First-principles data

When the (110) surface of Pd2InAl (P4/mmm) (4.3 Å film) is calculated with HSE06, the calculated energy band gap is 0.00 eV.